Calculated properties

## GaB2P2Sb (space group P3m1)
HSE06 results
bulk modulus B0: 112 GPa